Computed values

When LaAgGaAl2 in Imm2 is calculated with r2SCAN meta-GGA, the volume is 20.8 Å³ per atom.
We ran r2SCAN meta-GGA on La4Zn3Sn in R-3m and found that its volume is 27.8 Å³ per atom.
When Sm2Fe17H3 in R-3m is calculated with r2SCAN meta-GGA, the volume is 12.2 Å³ per atom.
We ran r2SCAN meta-GGA on VNiRuPt in Pmmm and found that its volume is 13.1 Å³ per atom.
We ran r2SCAN+rVV10 on C14H13N4O6V in P-1 and found that its volume is 9.6 Å³ per atom.
When NaCaYCdF8 in I-4m2 is calculated with r2SCAN meta-GGA, the volume is 13.2 Å³ per atom.
When Sr6Ag2N in P21/c is calculated with r2SCAN meta-GGA, the volume is 35.2 Å³ per atom.
We ran r2SCAN meta-GGA on Rh5ZnAl4 in P4/mmm and found that its volume is 13.2 Å³ per atom.
When Zr6RuIn2 in P-62m is calculated with r2SCAN meta-GGA, the volume is 22.0 Å³ per atom.
We ran r2SCAN meta-GGA on Sc4PdAl12 in Im-3m and found that its volume is 17.3 Å³ per atom.
We ran r2SCAN+rVV10 on K3Y3ZrTe8 in R-3m and found that its volume is 36.3 Å³ per atom.
When V2CoRhGe2 in Pm is calculated with r2SCAN meta-GGA, the volume is 14.8 Å³ per atom.
We ran r2SCAN meta-GGA on CePtIn4 in Cmcm and found that its volume is 23.8 Å³ per atom.
We ran r2SCAN+U on Co3AlO6 in C2/m and found that its volume is 9.7 Å³ per atom.
We ran r2SCAN meta-GGA on U2PuN3 in Immm and found that its volume is 14.9 Å³ per atom.
When C13H19NO2 in Cc is calculated with r2SCAN+rVV10, the volume is 8.0 Å³ per atom.
We ran r2SCAN+rVV10 on KNa2P in Pmmn and found that its volume is 27.4 Å³ per atom.
We ran r2SCAN meta-GGA on MgNi15Ge4 in P4/mmm and found that its volume is 11.2 Å³ per atom.
We ran r2SCAN+rVV10 on Y4O in C2/c and found that its volume is 28.8 Å³ per atom.
When KBiVCl6 in P-31c is calculated with r2SCAN+U+rVV10, the volume is 29.0 Å³ per atom.
When Fr2Hf(BO3)2 in R-3m is calculated with r2SCAN meta-GGA, the volume is 18.3 Å³ per atom.
When La8RuRhPt2 in P2/m is calculated with r2SCAN meta-GGA, the volume is 32.8 Å³ per atom.
When Sr2In in Pnma is calculated with r2SCAN meta-GGA, the volume is 39.4 Å³ per atom.
We ran r2SCAN meta-GGA on K2Zn2Mo3O12 in P21/c and found that its volume is 16.1 Å³ per atom.
When Pd4Pt2Sn in C2/m is calculated with r2SCAN meta-GGA, the volume is 15.6 Å³ per atom.
When Tl2OsI2Br4 in C2/m is calculated with r2SCAN+rVV10, the volume is 31.6 Å³ per atom.
When CaNiSb in I41md is calculated with r2SCAN meta-GGA, the volume is 22.6 Å³ per atom.
When PdPuOTe2 in P4/nmm is calculated with r2SCAN meta-GGA, the volume is 22.2 Å³ per atom.
When Au4InSi in P-1 is calculated with r2SCAN meta-GGA, the volume is 19.6 Å³ per atom.
When Gd3CmZr4O14 in R-3m is calculated with r2SCAN meta-GGA, the volume is 13.5 Å³ per atom.
When LaRhSe3 in Pnma is calculated with r2SCAN meta-GGA, the volume is 22.3 Å³ per atom.
We ran r2SCAN+rVV10 on Rb3BiSc2Se6 in C2/m and found that its volume is 28.6 Å³ per atom.